formula & case & theory & remark & binding energy per atom relative to free atoms (positive = bound) [eV] \\
\hline
a 5-atom Sn cluster on bare β-Si3N4(0001) & lowest form found, unreacted with the surface & rev-vdW-DF2 & the same calculation in r2SCAN+rVV10 missed its lab check; the program warned about an electronic state; the surface is metastable, as it has a lower form & 4.36 \\
Sn cluster with 6 atoms on Pt(111) & lowest form found, unreacted with the surface & GGA-PBEsol & the same calculation in r2SCAN+rVV10 missed its lab check; a larger cell may hold a lower, longer shape; the program warned about an electronic state & 5.03 \\
adsorbed niobium cluster of 4 atoms on clean ZrN(100) & lowest form found, unreacted with the surface & GGA-PBEsol & the same calculation in r2SCAN+rVV10 missed its lab check; the program warned about an electronic state & 6.32 \\
cluster of 6 platinum atoms on an octahedrally coordinated (1T) PtSe$_2$ monolayer & lowest form found, unreacted with the surface & GGA-PBEsol & the same calculation in r2SCAN+rVV10 missed its lab check; rests on an intact structure that is metastable against reacting with the surface; the program warned about an electronic state & 4.67 \\
Pt_4 on single-layer MoSe$_2$ & lowest form found, unreacted with the surface & rev-vdW-DF2 & the same calculation in r2SCAN+rVV10 missed its lab check; the program warned about an electronic state & 3.80 \\
cluster of 2 niobium atoms on an octahedrally coordinated (1T) HfS$_2$ monolayer & lowest form found, unreacted with the surface & rev-vdW-DF2 & the same calculation in r2SCAN+rVV10 missed its lab check; the program warned about an electronic state & 5.18 \\
Sn 6-mer on monolayer hexagonal BN & lowest form found, unreacted with the surface & rev-vdW-DF2 & the same calculation in r2SCAN+rVV10 missed its lab check; the program warned about an electronic state & 2.75 \\
cluster of 2 Nb atoms on Mo(110) precovered with 0.5 ML of O at threefold sites in a (2×1) pattern & lowest form found, including any reaction with the surface & GGA-PBEsol & the same calculation in r2SCAN+rVV10 missed its lab check; it reacts with the surface, and a lower structure may well be missing; the program warned about an electronic state & 7.48 \\
Sn_4 on F-terminated TiN(111), F filling every site of the next N layer & lowest form found, unreacted with the surface & GGA-PBEsol & the same calculation in r2SCAN+rVV10 missed its lab check; the program warned about an electronic state; an idealized termination & 2.53 \\
a 6-atom Ir cluster on bare monoclinic ZrO2(-111) & lowest form found, unreacted with the surface & HSE06+D3(BJ)//r2SCAN+rVV10 & the same calculation in r2SCAN+rVV10 missed its lab check; the program warned about an electronic state & 4.75 \\
cluster of 2 Nb atoms on adsorbate-free Si(100) in the p(2×2) buckled-dimer reconstruction & lowest form found, unreacted with the surface & GGA-PBEsol & the same calculation in r2SCAN+rVV10 missed its lab check; may include a change of the surface itself; rests on an intact structure that is metastable against reacting with the surface; the program warned about an electronic state & 6.52 \\